First-principles data

Formula & Space group & System & Method & Remark & Result \\
\hline
clean Si$_{0.75}$Ge$_{0.25}$(001)-(2×1) surface, pseudomorphically strained to Si (−1.0% strain) & - & reaction PH3(g) → PH2* + H* (dissociative adsorption) at the two atoms of one dimer (bare Ge and bare Ge), 2.36 nm² cell & transition-state theory on HSE06-D3(BJ)//r²SCAN+rVV10 & r2SCAN+rVV10 missed its lab check on barriers; one random arrangement of the alloy & log10 of the reaction rate per free site in s⁻¹ from the gas at 1 Torr and 400 °C 3.3; log10 of the reaction rate per free site in s⁻¹ from the gas at 1 Torr and 600 °C 3.1; log10 of the reaction rate per free site in s⁻¹ from the gas at 1 Torr and 800 °C 3.1; log10 of the reaction rate per free site in s⁻¹ from the gas at 1 Torr and 1000 °C 3.0 \\
a-In–Ga–Zn–O with cation ratio In:Ga:Zn = 2:1:1 & - & O atom (bonded to 2 Ga and 2 Zn; 2.86 Å from the defect) at an O vacancy holding one H (charge +1; as H on metal; the missing O was bonded to 1 Ga and 2 Zn; nearest metals Ga at 1.9 Å, Zn at 2.0 Å, Zn at 2.8 Å, Zn at 3.0 Å and Zn at 3.3 Å) & r2SCAN & such values missed their lab check; a learned potential made the glass; the sign means little, as η is near 1 & C_Q (e²qQ/h) of ¹⁷O 2.27 MHz; EFG tensor asymmetry 0.95 \\
freestanding anatase-phase (I41/amd) TiO$_{2}$ nanosheet with (110) faces and 8 cation layers & - & bare & one-shot HSE06 on r²SCAN+rVV10 orbitals and geometries & not checked against measurements & surface energy (mean of both faces) 1.2 J/m² \\
the gas-phase dissociation Ru(allyl)I⁻ → Ru(allyl)⁻ + I & - & - & ωB97M-V//ωB97X-D3(BJ) & not checked against measurements; a ground state's spin is unsure; spin-contaminated; lacks the spin-orbit correction & dissociation energy at 0 K 4.79 eV \\
gas-phase electron-impact dissociative ionization e + CrO$_{2}$Cl$_{2}$ → CrOCl$_{2}$⁺ + O + 2e & - & - & CCSD(T)//ωB97X-D3(BJ) & not checked against measurements; some of this molecule's thresholds have a large triples correction; spin-contaminated & thermochemical onset at 0 K 14.86 eV \\
Ni3Al & Pm-3m & O migration by the interstitial mechanism & PBEsol on rescaled r²SCAN geometries & not checked against measurements; run without spin, though r2SCAN would give the crystal moments & 3D migration energy barrier E$_{m}$ without zero-point correction 0.89 eV; E$_{m}$ for 3D diffusion (incl. r2SCAN ZPE) 0.88 eV \\
aqueous cleavage of the Si-O bond of Si(OSi(OH)3)(OH)2-OSi(OH)3 (a cluster model of SiO2) by OH⁻ & - & 3 further explicit waters, etchant at 1 mol/L, associative path & ωB97M-V/C-PCM//B3LYP-D4 & this method missed its lab check & G$_{rel}$ of the reactant complex (RC) at 25 °C, with the infinitely separated reactants set to zero -48.2 kJ/mol; ΔG$_{TS1}$ referenced to the separate reactants (Si–O bond making and H transfer, T = 25 °C) 1.2 kJ/mol; ΔG(separated reactants → intermediate adduct) at 25 °C -16.1 kJ/mol; Gibbs energy at 25 °C of the second transition state, where the silicon–oxygen bond breaks, referenced to infinitely separated reactants -1.1 kJ/mol; ΔG$_{PC}$ relative to isolated reactants (T = 25 °C) -32.1 kJ/mol \\
hydroxylated α-Al2O3(0001), with 15.3 bridging OH per nm² & - & reaction O-H* + Ta(NMe2)5 → O-Ta(NMe2)4* + HNMe2 (first ligand exchange), 1.37 nm² cell & r²SCAN+rVV10 & - & ΔZPE‡ (transition state minus adsorbed state) -0.15 eV; zero-point correction to E$_{TS}$, with the separated reactants as the zero of energy -0.15 eV; zero-point vibrational energy (ZPVE) correction to the adsorption energy of the reactant before it reacts 0.00 eV \\
underdense amorphous InGaZnO$_{4}$ of density 5.24 g/cm³ & - & O atom (bonded to 2 Ga and 1 Zn at 1.82 to 1.94 Å), defect-free, quenched sample 7 & HSE06 on r²SCAN geometries & such values missed their lab check; a learned potential made the glass & C_Q (e²qQ/h) of ¹⁷O 5.39 MHz \\
CHCHCCCH(a) → CHCHCCC(a) + H(a) on NiSi(111)-Ni/Si & - & - & optB88-vdW//rev-vdW-DF2 & not checked against measurements & ΔE$_{rxn}$ (species adsorbed separately) 0.50 eV \\
gas-phase reaction BMe2(iBu) → BMe2 + iBu & - & - & a collision-limit estimate on CCSD(T)//PBE0-D3(BJ) & not checked against measurements & log10 of an upper bound on the high-pressure rate constant in s⁻¹ at 200 °C -26.1; log10 of an upper bound on the high-pressure rate constant in s⁻¹ at 300 °C -18.0; log10 of an upper bound on the high-pressure rate constant in s⁻¹ at 400 °C -12.3 \\
a-HfO$_{2}$/a-InGaZnO$_{4}$ stack & - & interface 1 & HSE06 & one small model of the interface; this method missed its lab check & VBM of a-InGaZnO$_{4}$ referenced to the VBM of a-HfO$_{2}$ -0.26 eV; conduction band offset, E$_{C}$(a-HfO$_{2}$) − E$_{C}$(a-InGaZnO$_{4}$) 3.19 eV \\
zircon (ZrSiO$_{4}$) & - & Al$_{\mathrm{Si}}$ center, with the pure elements as reservoirs & HSE06 & not checked against measurements & defect formation energy at mid-gap 0.69 eV; most stable charge state with the Fermi level at midgap -1 e; formation energy at the VBM for charge state 0 3.30 eV; formation energy at the VBM for charge state -1 3.92 eV \\
substitutional Mg at a site 3.9 Å below the Pd(100) surface & - & - & r²SCAN+rVV10 on rescaled rev-vdW-DF2 geometries & the same calculation in rev-vdW-DF2 missed its lab check on pure metals & Mg_Pd defect formation energy with chemical potentials from solid Mg and solid Pd -2.13 eV \\
isolated neutral Mg–Ir diatomic system & - & lowest electronic state found, spin-unrestricted & scalar-relativistic LDA & unlike r2SCAN's & excess of α over β electrons at an interatomic distance of 2.2 Å 1 \\
reaction PtO(OH)(g) → PtO(g) + OH(g) & - & - & ωB97M-V//ωB97X-D3(BJ) & not checked against measurements & bond cleavage energy at 0 K 3.37 eV \\
gaseous AuCl(NH3) & - & name: amminechlorogold & ωB97X-D3(BJ) & - & Hirshfeld charge q(Au) 0.11 e; Hirshfeld charge q(Cl) -0.39 e; net charge on the ammine ligand from Hirshfeld population analysis 0.28 e \\
gas-phase electron-impact dissociative ionization e + CClBr$_{2}$I → CClBr$_{2}$⁺ + I + 2e & - & - & PBE0-D3(BJ)//ωB97X-D3(BJ) & - & thermochemical onset at 0 K 9.45 eV \\
amorphous Ga2O3 & - & Ga atom (bonded to 4 O; to 5 O without the defect; 2.25 Å from the defect) at an O vacancy (charge +2; the missing O was bonded to 3 Ga; nearest metals Ga at 2.2 Å, Ga at 2.4 Å, Ga at 2.7 Å, Ga at 3.4 Å and Ga at 3.5 Å) & r2SCAN & such values missed their lab check; a learned potential made the glass & ⁷¹Ga quadrupolar coupling constant C_Q -22.1 MHz; EFG tensor asymmetry 0.33 \\
gas-phase dissociative ionization e⁻ + ZrF4(SMe2) → ZrF3(SMe2)⁺ + F + 2 e⁻ & - & - & B2GP-PLYP-D3(BJ)//ωB97X-D3(BJ) & not checked against measurements & thermochemical onset at 0 K 12.54 eV \\
dehydrated amorphous SiO$_{2}$ with strained, exposed Si sites and 1.4 free OH/nm² & - & C atom (bonded to 3 H and C; 0.4 Å above the adsorbate-free surface's top heavy atom) of intact adsorbed SiMe3(NEt2), coverage 0.69 per nm² & r²SCAN+rVV10 & one small patch, and a learned potential made the glass; the surface is metastable, as it has a lower form & interatomic distance between bonded C and H atoms 1.09 Å; bonded C–C distance 1.52 Å \\
wurtzite ZnO alloyed with Mn at 8.33% of the cation sites & - & stress-free, one quasi-random Zn44Mn4O48 cell & HSE06 & not checked against measurements & k_t² 7.4 % \\
gaseous MoOF3⁻ & - & triplet, anion of: trifluorooxomolybdenum & ωB97X-D3(BJ) & - & zero-point vibrational energy 0.224 eV; min. harmonic vib. freq. 79 cm⁻¹; largest harmonic wavenumber 1002 cm⁻¹ \\
amorphous WO$_{3}$ surface bearing 4.1 OH groups per square nanometer, a model of the native oxide on W metal & - & reaction O-H* + Ru(EtCp)2 → O-Ru(EtCp)* + EtCpH (Ru(EtCp)2 = bis(ethylcyclopentadienyl)ruthenium) at a full inhibitor layer of (dimethylamino)trimethylsilane (bound by SiMe3(NMe2) + H* → SiC3H9* + C2H7N; 2.7 per nm²), 1.46 nm² cell & r²SCAN+rVV10 & an unconfirmed saddle; one patch of a glass that a learned potential made & Bader charge on the reacting O atom in the transition state -1.03 e; Bader charge on the reacting H atom in the transition state 0.05 e; Bader charge on the reacting Ru atom in the transition state 0.84 e; Bader charge on the reacting C atom in the transition state 0.01 e \\
Mo(C$_{6}$H$_{6}$)$_{2}$ over a complete fcc-hollow H adlayer on Ru(0001) & - & coverage 0.99 per nm², intact & r²SCAN+rVV10 & - & energy cost of deforming the surface to its adsorbed geometry 0.00 eV; deformation energy of the adsorbate 0.01 eV; interaction term of the adsorption energy, with adsorbate and surface in their deformed geometries -1.12 eV; E$_{c}$^nl contribution to E$_{ads}$ -0.57 eV \\
Mg-doped layered hexagonal ZnO (33.3% of cation sites, layers held flat) & - & clamped to the wurtzite phase's (0001) plane at -3% biaxial strain, one quasi-random Zn32Mg16O48 cell & r²SCAN+rVV10 & - & average Bader charge per Zn atom 1.25 e; average Bader charge per Mg atom 1.74 e; average Bader charge per O atom -1.41 e \\
anatase TiO2 with 1 Zr for Ti in 8 formula units & - & stress-free & HSE06 on r²SCAN+rVV10 geometries & the same calculation in r2SCAN+rVV10 missed its lab check; these methods wrongly put other TiO2 phases below rutile & ΔE$_{tot}$ w.r.t. the rutile-type phase -93.4 meV per formula unit \\
nitrided SiO2 on Si(001) & - & N dangling bond (backed by two Si) with O in place of the N (charge 0; 1.9 Å into the amorphous SiO2 from the interface; nearest its centre are O at 0.0 Å, Si at 1.6 Å and Si at 1.6 Å) in a stack & PBEsol on HSE06 geometries & atoms' shifts narrowly missed their lab check; one small model of the interface & mean defect-induced chemical shift of the silicon 2p binding energy (initial state, 2 atoms at 1.6 Å from the defect centre) 0.32 eV; average initial-state O 1s BE shift due to the defect for the 2 atoms in the lower-valued of 2 groups 2.6 Å from its center 0.04 eV; defect-induced O 1s BE shift without final-state effects (one atom 2.6 Å from the defect center, higher signed value of the 2 site types there) 0.15 eV; mean defect-induced chemical shift of the oxygen 1s binding energy (initial state, 3 atoms at 2.7 Å from the defect centre) 0.10 eV; defect-induced initial-state ΔE$_{B}$(O 1s) for one atom at a distance of 2.9 Å from the defect center -0.03 eV; defect-induced initial-state ΔE$_{B}$(Si 2p) for one atom at a distance of 3.3 Å from the defect center 0.03 eV \\
zinc blende SiC & - & Mn$_{\mathrm{Si}}$ center & HSE06 & a charge may not be stable; this method missed its lab check & q$_{min}$ (lowest stable charge state) -2 e \\
isolated neutral Mg–Hf diatomic system & - & lowest electronic state found & scalar-relativistic r²SCAN & - & HOMO eigenvalue at an interatomic distance of 0.25 Å -4.65 eV; HOMO eigenvalue at an interatomic distance of 0.3 Å -3.47 eV; HOMO eigenvalue at an interatomic distance of 0.35 Å -3.54 eV; HOMO eigenvalue at an interatomic distance of 0.4 Å -3.70 eV; HOMO eigenvalue at an interatomic distance of 0.45 Å -3.84 eV; HOMO eigenvalue at an interatomic distance of 0.5 Å -3.73 eV \\
wurtzite GaN alloyed with Dy at 16.7% of the cation sites & - & stress-free, one quasi-random Ga40Dy8N48 cell, single domain & r²SCAN+rVV10 & not checked against measurements & piezoelectric stress constant e33 1.26 C m⁻²; piezoelectric stress constant e31 -0.56 C m⁻²; piezoelectric stress constant e15 -0.34 C m⁻²; e$_{31}$,f -1.06 C m⁻² \\
gas-phase dissociation toluene → Ph + CH3 & - & - & ωB97M-V//ωB97X-D3(BJ) & not checked against measurements & bond cleavage energy at 0 K 4.42 eV \\